{"formula": "CuAgSc2S3Te", "sg": "Cm", "case": "on the lattice of CuAgAl2S3Te", "xc": "HSE06", "mean electron effective mass [m_e]": 0.63}
{"formula": "NaAgGaAlO4", "sg": "C2", "xc": "PBEsol", "mean electron effective mass [m_e]": 0.33}
{"formula": "Al2Ga5Sb7", "sg": "I-4m2", "xc": "r²SCAN", "mean electron effective mass [m_e]": 0.05}
{"formula": "BiHgBaCs", "sg": "F-43m", "case": "constrained to the RbBaHgBi lattice", "xc": "WC", "mean electron effective mass [m_e]": 0.14}
{"formula": "InAl4P2Sb3", "sg": "Imm2", "case": "ε = +1.5% along [001], all other strain components zero", "xc": "PBEsol", "mean electron effective mass [m_e]": 0.13}
{"formula": "SnMgCs2Se4", "sg": "I-42m", "xc": "PBEsol", "mean electron effective mass [m_e]": 0.29}
{"formula": "Pb2CdS2Se", "sg": "Imm2", "case": "+1.5% shear strain between [001] and [100]", "xc": "r²SCAN", "remark": "doubtful", "mean electron effective mass [m_e]": 0.19}
{"formula": "pyrite-type platinum pernitride", "case": "-1.5% biaxial strain parallel to (111)", "xc": "LDA", "remark": "doubtful", "mean electron effective mass [m_e]": 0.89}
{"formula": "Ta2SrPb3O9", "sg": "P-3m1", "xc": "TPSS", "remark": "doubtful", "mean electron effective mass [m_e]": 0.51}
{"formula": "Nb3Bi4LiO14", "sg": "C2/c", "case": "sheared by +1.5% between the [001] and [010] axes", "xc": "r²SCAN", "mean electron effective mass [m_e]": 1.38}
{"formula": "C14H12N2O4", "sg": "P-1", "case": "3 GPa", "xc": "PBEsol+D3(BJ)", "remark": "doubtful", "mean electron effective mass [m_e]": 3.82}
{"formula": "Cd3BeS4", "sg": "I-42m", "xc": "r²SCAN", "mean electron effective mass [m_e]": 0.20}
{"formula": "C4H10Se", "sg": "P1", "xc": "r²SCAN", "remark": "doubtful: the k-points may have missed a band edge, or a crossing of bands", "mean electron effective mass [m_e]": 1.19}
{"formula": "PtSn3S7Te", "sg": "R3m", "case": "ε_[0001] = +2%, uniaxial", "xc": "HLE17", "remark": "doubtful", "mean electron effective mass [m_e]": 0.60}
{"formula": "silver dithionate (AgSO3)", "sg": "P21/m", "xc": "EV93", "mean electron effective mass [m_e]": 1.19}
{"formula": "sulphur (S)", "sg": "C2/c", "xc": "rev-vdW-DF2", "mean electron effective mass [m_e]": 0.67}